We ran rev-vdW-DF2 on CH2CHCH2-precovered Rh(111) (3.0 CH2CHCH2 per nm²) with adsorbed COOH (1.01 nm² cell) and found that its sum of net atomic Bader charges over the adsorbate is -0.34 e, its work function change upon adsorption, ΔΦ is 0.31 eV and its highest-frequency harmonic mode of the adsorbate is 3512 1/cm.
When SiBr on (110)-oriented tetragonal MoSi2 with a mixed Mo/Si terminating layer is calculated with rev-vdW-DF2 (remark: some starts fell apart, so it may be short-lived), the sum of net atomic Bader charges over the adsorbate is -0.26 e, the Δφ on adsorption at 1.25 nm² per adsorbate is 0.27 eV and the highest-frequency harmonic mode of the adsorbate is 306 1/cm.
When Ta(NMe2)5 adsorbed on Si(100)-(2×1), with one H on each dimer atom (coverage 0.85 per nm², intact) is calculated with r2SCAN+rVV10, the adsorbate charge state from Bader charge analysis (net charge, electron gain negative) is -0.01 e and the vacuum level shift ΔE_vac due to adsorption is -0.35 eV.
When the AlH adsorbate on the Al/Rh-terminated RhAl(110) facet is calculated with rev-vdW-DF2, the sum of net atomic Bader charges over the adsorbate is 1.03 e, the Δφ on adsorption at 1.01 nm² per adsorbate is 0.00 eV and the highest-frequency harmonic mode of the adsorbate is 1857 1/cm.
We ran r2SCAN+rVV10 on PH3 on clean β-Ga2O3(010) (coverage 0.73 per nm², intact) (remark: the surface is metastable, as it has a lower form) and found that its adsorbate charge state from Bader charge analysis (net charge, electron gain negative) is 0.23 e and its vacuum level shift ΔE_vac due to adsorption is -0.75 eV.
When Ti(NMe2)4 adsorbed on bare W(110) (coverage 0.88 per nm², intact) is calculated with r2SCAN+rVV10 (remark: at best metastable, as a reacted form is lower in r2SCAN+rVV10), the adsorbate charge state from Bader charge analysis (net charge, electron gain negative) is -0.54 e and the adsorption-induced work function change is -1.79 eV.
When HCl adsorbed on α-cristobalite SiO2(101) with 4.9 OCH3 per nm² (coverage 0.61 per nm², intact) is calculated with r2SCAN+rVV10, the adsorbate charge state from Bader charge analysis (net charge, electron gain negative) is -0.04 e and the vacuum level shift ΔE_vac due to adsorption is 0.38 eV.
We ran r2SCAN+rVV10 on HNMe2 adsorbed on bare RuAl(110) (coverage 1.00 per nm², intact) and found that its adsorbate charge state from Bader charge analysis (net charge, electron gain negative) is 0.08 e and its adsorption-induced work function change is -0.98 eV.
When H2O/H/Si0.5Ge0.5(100)-(2×1) with 1 ML H, i.e. one H per surface dimer atom (coverage 0.82 per nm², intact) is calculated with r2SCAN+rVV10 (remark: one random arrangement of the alloy), the adsorbate charge state from Bader charge analysis (net charge, electron gain negative) is -0.03 e and the vacuum level shift ΔE_vac due to adsorption is -0.06 eV.
When Mo((CH3)3CN)2(HN(CH3)2)(N(CH3)2)(NH) adsorbed on Mo/N-terminated β-Mo2N(001) is calculated with rev-vdW-DF2, the sum of net atomic Bader charges over the adsorbate is -1.55 e, the Δφ on adsorption at 1.62 nm² per adsorbate is -1.30 eV and the highest-frequency harmonic mode of the adsorbate is 3401 1/cm.
When dicobalt hexacarbonyl tert-butylacetylene adsorbed on bare cubic TaN(100), distorted (coverage 0.65 per nm², intact) is calculated with r2SCAN+rVV10 (remark: a lower magnetic state wasn't used; partly dissociated, with a bond stretched by over 18%; the thin slab distorts; the surface is metastable, as it has a lower form), the adsorbate charge state from Bader charge analysis (net charge, electron gain negative) is -2.93 e and the adsorption-induced work function change is 0.92 eV.
When the CH2CH(O)CHCH adsorbate on Mo(110) is calculated with rev-vdW-DF2, the sum of net atomic Bader charges over the adsorbate is -1.98 e, the Δφ on adsorption at 1.12 nm² per adsorbate is -0.54 eV and the highest-frequency harmonic mode of the adsorbate is 2973 1/cm.
We ran r2SCAN+rVV10 on 2-butyne adsorbed on bare Cu(111) (coverage 1.14 per nm², intact) and found that its adsorbate charge state from Bader charge analysis (net charge, electron gain negative) is -0.63 e and its adsorption-induced work function change is -0.81 eV.
When HNEtMe adsorbed on amorphous Al2O3 with 7.2 OH per nm² (coverage 0.90 per nm², intact) is calculated with r2SCAN+rVV10 (remark: one small patch, and a learned potential made the glass; the surface is metastable, as it has a lower form), the adsorbate charge state from Bader charge analysis (net charge, electron gain negative) is 0.02 e and the vacuum level shift ΔE_vac due to adsorption is -0.61 eV.
When AlMe2Cl adsorbed on chlorinated monoclinic HfO2(-111), with 2.3 terminal Cl and 6.9 bridging Cl per nm² (coverage 0.76 per nm², intact) is calculated with r2SCAN+rVV10, the adsorbate charge state from Bader charge analysis (net charge, electron gain negative) is 0.02 e and the vacuum level shift ΔE_vac due to adsorption is 0.41 eV.
When SiH4 adsorbed on freestanding graphene (coverage 0.77 per nm², intact) is calculated with r2SCAN+rVV10, the adsorbate charge state from Bader charge analysis (net charge, electron gain negative) is 0.00 e and the adsorption-induced work function change is 0.04 eV.